DFT results

We ran r2SCAN+rVV10 on the (110) surface of La3Pt3Bi4 (I-43d) (ending in 2 Bi over LaPt) and found that its E<sub>vac</sub> − E<sub>F</sub> is 4.37 eV.

When the (110) surface of L12 ScAl3 (Pm-3m) (ending in 2 Al over ScAl) is calculated with DFT-r2SCAN, the E<sub>vac</sub> − E<sub>F</sub> is 4.09 eV.

When the (10-11) surface of Zr<sub>2</sub>InN (No. 166) (terminated by a half-occupied layer of N over Zr) is calculated with DFT-r2SCAN, the E<sub>vac</sub> − E<sub>F</sub> is 4.07 eV.

When the (001) surface of SrCo<sub>2</sub>GeN (No. 63) (terminated by SrGe over Co) is calculated with DFT-r2SCAN, the E<sub>vac</sub> − E<sub>F</sub> is 2.50 eV.

We ran DFT-r2SCAN on the (0001) surface of TiAs (P63/mmc) (ending in half a plane of As over Ti) and found that its E<sub>vac</sub> − E<sub>F</sub> is 5.06 eV.

We ran DFT-r2SCAN on the (100) face of Ba2BiIr3O12 (C2/m) (outermost layer 2 O (out of BaO5), subsurface O) and found that its E<sub>vac</sub> − E<sub>F</sub> is 6.35 eV.

We ran DFT-r2SCAN on the (001) surface of Fe<sub>3</sub>Ni<sub>2</sub> (No. 71) (terminated by Fe over Ni, Fe and Ni) and found that its E<sub>vac</sub> − E<sub>F</sub> is 3.90 eV.

We ran DFT-r2SCAN on the (10-10) surface of AlB<sub>2</sub> (No. 191) (terminated by a half-occupied layer of Al over B) and found that its E<sub>vac</sub> − E<sub>F</sub> is 4.07 eV.

When the (11-21) surface of La<sub>3</sub>Pd<sub>2</sub>CuIn<sub>3</sub> (No. 189) (terminated by 2 Pd over 2 La) is calculated with DFT-r2SCAN, the E<sub>vac</sub> − E<sub>F</sub> is 3.21 eV.

When the (001) surface of TaNb3Ru4 (P4/mmm) (ending in half a plane of Nb over Ru) is calculated with DFT-r2SCAN, the E<sub>vac</sub> − E<sub>F</sub> is 2.76 eV.

We ran DFT-r2SCAN on the (001) surface of Ba<sub>2</sub>MnZn<sub>2</sub>As<sub>2</sub>O<sub>2</sub> (No. 139) (terminated by a half-occupied layer of Ba over As) and found that its E<sub>vac</sub> − E<sub>F</sub> is 1.07 eV.

We ran DFT-r2SCAN on the (001) surface of Y6Ag5Au (Cmmm) (ending in Ag2Au over 3 Y) and found that its E<sub>vac</sub> − E<sub>F</sub> is 4.09 eV.

When the (110) surface of NbO-type WN (terminated by a half-occupied layer of W<sub>2</sub>N<sub>2</sub> over WN) is calculated with DFT-r2SCAN, the E<sub>vac</sub> − E<sub>F</sub> is 3.87 eV. Measurements on WN (phase not stated) find a work function of 5 eV.

We ran r2SCAN+rVV10 on the (10-11) surface of Sc<sub>2</sub>BiSb (No. 194) (terminated by Sc over Sb) and found that its E<sub>vac</sub> − E<sub>F</sub> is 3.03 eV.

We ran DFT-r2SCAN on the (100) surface of ZrW<sub>4</sub>O<sub>12</sub> (No. 139) (terminated by 2 O over W<sub>4</sub>O<sub>4</sub>) and found that its E<sub>vac</sub> − E<sub>F</sub> is 3.61 eV.

When the (0001) surface of Mn2GeC (P63/mmc) (ending in Ge over Mn) is calculated with DFT-r2SCAN, the E<sub>vac</sub> − E<sub>F</sub> is 5.23 eV.

When the (101) face of HoNi2Ge2 (I4/mmm) (outermost layer Ni, subsurface Ge) is calculated with DFT-r2SCAN, the E<sub>vac</sub> − E<sub>F</sub> is 4.84 eV.

When the (110) surface of Cr<sub>3</sub>IrN (No. 221) (terminated by 2 Cr over CrIrN) is calculated with DFT-r2SCAN, the E<sub>vac</sub> − E<sub>F</sub> is 4.36 eV.

We ran DFT-r2SCAN on the (10-1) surface of MnIr<sub>5</sub> (No. 10) (terminated by Ir over Ir, Ir, Ir and Ir) and found that its E<sub>vac</sub> − E<sub>F</sub> is 5.15 eV.

When the (001) surface of Ca<sub>5</sub>Zn<sub>2</sub>In (No. 140) (terminated by 2 Ca over In) is calculated with DFT-r2SCAN, the E<sub>vac</sub> − E<sub>F</sub> is 2.80 eV.

We ran DFT-r2SCAN on the (1-10) surface of Cu2ZnSnSe3S (P1) (ending in CuSnSeS over ZnSe) and found that its E<sub>vac</sub> − E<sub>F</sub> is 5.28 eV.

We ran DFT-r2SCAN on the (001) surface of LaMg<sub>2</sub>AuGa (No. 107) (terminated by a half-occupied layer of Au over La) and found that its E<sub>vac</sub> − E<sub>F</sub> is 3.48 eV.

We ran DFT-r2SCAN on the (001) surface of HoRh<sub>2</sub>Si<sub>2</sub> (No. 139) (terminated by Si over 2 Rh) and found that its E<sub>vac</sub> − E<sub>F</sub> is 4.67 eV.

When the (100) surface of Sc4SiSe3 (I4/mmm) (ending in Sc4SiSe3 over Sc4SiSe3) is calculated with DFT-r2SCAN, the E<sub>vac</sub> − E<sub>F</sub> is 3.26 eV.